| compound | case | functional | remark | result |
|---|---|---|---|---|
| aqueous cleavage of the Ge-Si bond of Ge(OSiH3)(SiH3)2-SiH3 (a cluster model of SiGe under its native oxide) by water | 3 further explicit waters, in pure water, direct path with no adduct | PBE0-D3(BJ)/SMD//B3LYP-D4 | this method missed its lab check; the change with temperature is unreliable; ωB97M-V's barriers for Ge and SiGe are far above those from measured etch rates | common logarithm of the transition-state theory (TST) rate per bond per second in pure water at 80 °C -12.2; common logarithm of the transition-state theory (TST) rate per bond per second in pure water at 160 °C -9.1 |
| Si–Cl bond scission by HF2⁻(aq) in the Si(SiH3)3–Cl cluster representing a halogen-etched Si surface | 3 further explicit waters, etchant at 1 mol/L, direct path with no adduct | PBE0-D3(BJ)/SMD//B3LYP-D4 | this method missed its lab check; the change with temperature is unreliable; rough, as its top isn't a saddle | common logarithm of the transition-state theory (TST) rate per bond per second in 1 molar etchant at 80 °C 2.5 |
| B–O bond scission via acidic hydrolysis with H3O⁺(aq) in the B(OH)2–OSi(OH)3 cluster model of borosilicate glass | 3 further explicit waters, etchant at 1 mol/L, associative path | LC-ωPBE-D3(BJ)/SMD//B3LYP-D4 | this method missed its lab check; the change with temperature is unreliable; probably too high, as the hydronium must stay beside the bond | common logarithm of the transition-state theory (TST) rate per bond per second in 1 molar etchant at 80 °C -0.4; common logarithm of the transition-state theory (TST) rate per bond per second in 1 molar etchant at 160 °C 0.1 |
| splitting of the Ge–Ge bond of the SiGe model cluster GeH(SiH3)2-GeH3 in water with OH⁻ as the etching species | 3 further explicit waters, etchant at 1 mol/L, direct path with no adduct | LC-ωPBE-D3(BJ)/SMD//B3LYP-D4 | this method missed its lab check; the change with temperature is unreliable; ωB97M-V's barriers for Ge and SiGe are far above those from measured etch rates | common logarithm of the transition-state theory (TST) rate per bond per second in 1 molar etchant at 80 °C -7.3 |
| the aqueous oxidation of the Si-Si bond of Si(GeH3)(SiH3)(OH)-SiH3 (a cluster model of SiGe) by HO2⁻ | 3 further explicit waters, etchant at 1 mol/L, multistep oxidation | ωB97M-V/C-PCM//B3LYP-D4 | this method missed its lab check; the change with temperature is unreliable | common logarithm of the transition-state theory (TST) rate per bond per second in 1 molar etchant at 80 °C 8.7 |
| acidic Y–O hydrolysis (cluster: YCl2(H2O)-OY(OH)2(H2O), model for: Y2O3, etchant: aq. H3O⁺) | 3 further explicit waters, etchant at 1 mol/L, hydrolysis | r²SCAN-D4/SMD//B3LYP-D4 | this method missed its lab check; the change with temperature is unreliable; the metal has fewer neighbors than in many solids, so may react far more easily than its film; the metal may hold too few waters; ωB97M-V's barriers on metals are below measured ones; forms with a further bridge, which can be much lower, were left out | common logarithm of the transition-state theory (TST) rate per bond per second in 1 molar etchant at 80 °C 5.2; common logarithm of the transition-state theory (TST) rate per bond per second in 1 molar etchant at 160 °C 6.3 |
| the aqueous cleavage of the Si-Ge bond of Si(GeH3)(OH)2-GeH3 (a cluster model of SiGe) by HO2⁻ (keeping its O-O bond) | 3 further explicit waters, etchant at 1 mol/L, associative path | r²SCAN-D4/SMD//B3LYP-D4 | this method missed its lab check; the change with temperature is unreliable; ωB97M-V's barriers for Ge and SiGe are far above those from measured etch rates | common logarithm of the transition-state theory (TST) rate per bond per second in 1 molar etchant at 80 °C 6.9 |
| In–O bond cleavage in In(OH)2(H2O)-OIn(OH)2(H2O) (a cluster model of In2O3) by H2O2 in aqueous solution with the reagent's O–O bond left intact | 3 further explicit waters, etchant at 1 mol/L, a path on which the metal first binds the new group | r²SCAN-D4/SMD//B3LYP-D4 | this method missed its lab check; the change with temperature is unreliable; the metal has fewer neighbors than in many solids, so may react far more easily than its film; the metal may hold too few waters; ωB97M-V's barriers on metals are below measured ones; forms with a further bridge, which can be much lower, were left out | common logarithm of the transition-state theory (TST) rate per bond per second in 1 molar etchant at 80 °C 6.9 |
| the aqueous cleavage of the Si-Cl bond of Si(OSiH3)(OH)2-Cl (a cluster model of SiO2 with leftover Cl) by water | 3 further explicit waters, in pure water, direct path with no adduct | LC-ωPBE-D3(BJ)/SMD//B3LYP-D4 | this method missed its lab check; the change with temperature is unreliable | common logarithm of the transition-state theory (TST) rate per bond per second in pure water at 80 °C 5.1; common logarithm of the transition-state theory (TST) rate per bond per second in pure water at 160 °C 5.1 |
| OH⁻-induced Si–C bond scission in Si(OH)2F–CH3 (low-k OSG cluster model) in aqueous solution | 3 further explicit waters, etchant at 1 mol/L, associative path | PBE0-D3(BJ)/SMD//B3LYP-D4 | this method missed its lab check; the change with temperature is unreliable | common logarithm of the transition-state theory (TST) rate per bond per second in 1 molar etchant at 80 °C -7.8 |
| the aqueous cleavage of the B-O bond of [B(OH)2F-OSiH3]⁻ (a cluster model of borosilicate glass) by acid hydrolysis with H3O⁺ | 3 further explicit waters, etchant at 1 mol/L, dissociative path | PBE0-D3(BJ)/SMD//B3LYP-D4 | this method missed its lab check; the change with temperature is unreliable | common logarithm of the transition-state theory (TST) rate per bond per second in 1 molar etchant at 80 °C 7.6; common logarithm of the transition-state theory (TST) rate per bond per second in 1 molar etchant at 160 °C 7.3 |
| H2F3⁻-induced Ge–Ge cleavage of GeH2(GeH3)-GeH3 in water (cluster model for Ge) | 3 further explicit waters, etchant at 1 mol/L, direct path with no adduct | ωB97M-V/C-PCM//B3LYP-D4 | this method missed its lab check; the change with temperature is unreliable; ωB97M-V's barriers for Ge and SiGe are far above those from measured etch rates | common logarithm of the transition-state theory (TST) rate per bond per second in 1 molar etchant at 80 °C -13.3 |
| the aqueous cleavage of the Ge-Ge bond of GeH2(GeH3)-GeH3 (a cluster model of germanium) by H3PO4 | 3 further explicit waters, etchant at 1 mol/L, direct path with no adduct | r²SCAN-D4/SMD//B3LYP-D4 | this method missed its lab check; the change with temperature is unreliable; ωB97M-V's barriers for Ge and SiGe are far above those from measured etch rates | common logarithm of the transition-state theory (TST) rate per bond per second in 1 molar etchant at 80 °C -13.3; common logarithm of the transition-state theory (TST) rate per bond per second in 1 molar etchant at 160 °C -10.3 |
| reaction Si(OH)2F-OSiH3 + HF + HCl (aq, Si-O cleavage, SiO2 cluster model) | 3 further explicit waters, etchant at 1 mol/L, its parts already together, associative path | DLPNO-CCSD(T)/CBS//B3LYP-D4 plus ωB97M-V/SMD solvation | this method missed its lab check; the change with temperature is unreliable | log10 of the reaction rate per bond in 1/s from the Eyring equation at 80 °C with the preassociated etchant complex at 1 M 4.0 |
| the aqueous cleavage of the Ge-O bond of Ge(OH)F2-OGe(OH)3 (a cluster model of GeO2) by H3PO4 | 3 further explicit waters, etchant at 1 mol/L, associative path | PBE0-D3(BJ)/SMD//B3LYP-D4 | this method missed its lab check; the change with temperature is unreliable | common logarithm of the transition-state theory (TST) rate per bond per second in 1 molar etchant at 80 °C 8.2; common logarithm of the transition-state theory (TST) rate per bond per second in 1 molar etchant at 160 °C 7.6 |
| aqueous cleavage of the In-N bond of [In(OH)3-NH2]⁻ (a cluster model of InN in an alkali) by HF with H3O⁺ | 3 further explicit waters, etchant at 1 mol/L, its parts already together, a path on which the metal first binds the new group | LC-ωPBE-D3(BJ)/SMD//B3LYP-D4 | this method missed its lab check; the change with temperature is unreliable; the metal has fewer neighbors than in many solids, so may react far more easily than its film; the metal may hold too few waters; ωB97M-V's barriers on metals are below measured ones | log10 of the reaction rate per bond in 1/s from the Eyring equation at 80 °C with the preassociated etchant complex at 1 M 5.5 |